DFT results

[binary-encounter-Bethe (BEB) theory on Hartree-Fock orbitals with an ωB97M-V threshold] gaseous WCl, name: tungsten monochloride (remark: not checked against measurements; its ionization threshold is unsure; Hartree-Fock's electronic state may differ from DFT's): total cross section for ionization by electron impact at 70 eV = 9.31 Å², total cross section for ionization by electron impact at 100 eV = 8.77 Å², total cross section for ionization by electron impact at 200 eV = 6.72 Å², total cross section for ionization by electron impact at 500 eV = 3.85 Å², total cross section for ionization by electron impact at 1000 eV = 2.31 Å²
[r2SCAN + transition-state theory with r2SCAN vibrations] AlCu3 (space group Pmmn), Al on Cu's site paired with one Cu vacancy, with the a axis shorter than b (remark: this method missed its lab check on diffusion in compounds; a lower path may exist): base-10 logarithm of the b-axis defect diffusivity in cm²/s at 300 °C = -10.2
[r2SCAN + Boltzmann transport with electron-phonon scattering] B1 ScAs (remark: this method missed its lab check): phonon-limited electrical resistivity at 295 K = 18.2 μΩ·cm, electron mean free path λ at 295 K, from the ρλ product and the phonon-limited resistivity = 28.8 nm
[PBE0-D3(BJ)] gas-phase reaction SnMe3(vinyl) → SnHMe3 + C2H2 (remark: not checked against measurements): heat of reaction at 298 K (ΔH, negative if exothermic) = 176.5 kJ mol⁻¹, ΔS of reaction at T = 298 K and p = 1 bar = 132 J/(mol K)
[r2SCAN meta-GGA] (323) twin boundary of C11b-WSi2 (remark: not checked against measurements): separation work = 3.55 J/m2
[DD-PBE0] a-In-Ga-Zn-O (In:Ga:Zn = 1:3:2) containing an H_i defect, 168-atom sample no. 5, Fermi level at the conduction band minimum, against ½H2 (remark: a learned potential made the glass; not checked against measurements; includes a lasting rearrangement of the glass): defect formation energy at the lowest-energy site (q = -1, OH beside two trapped electrons) = -0.13 eV
[HSE06 hybrid DFT] rutile TiO2 (space group P42/mnm), Sr(Ti) defect (remark: a further charge may be stable): upper limit of the stable charge-state range = 0.00 e, lowest stable net charge = -2 e
[r2SCAN meta-GGA] low-density a-InGaZnO4 (ρ = 5.53 g/cm³), In atom (bonded to 5 O; 3.70 Å from the defect) at interstitial H (charge -1; as H on metal; nearest metals Zn at 1.6 Å, Zn at 1.7 Å, Zn at 2.9 Å, Zn at 3.1 Å and In at 3.3 Å) (remark: not checked against measurements; a learned potential made the glass; usually not the lowest form at this charge; without the cell's charged background, about 0.2 eV higher per unit of positive charge; with the core hole its sign may differ): initial-state chemical shift of the In 1s binding energy from its mean in the defect-free film = -0.05 eV, initial-state ΔBE(In 1s) vs. the same atom without the defect = -0.12 eV